DFT results

r2SCAN+rVV10 run on Mn2 W1 (space group Fd3̄m), iron incorporated on the manganese sublattice, 1 out of 16 finished: electronic density of states near the Fermi level (within about 0.4 eV) = 1.171 states/eV per atom
GGA-PBEsol run on Ga1 Ir2 (space group P2/m), rhodium incorporated on the iridium sublattice (next to 6 Ga and 7 Ir), 1 out of 16 finished: ΔE_sub = -0.49 eV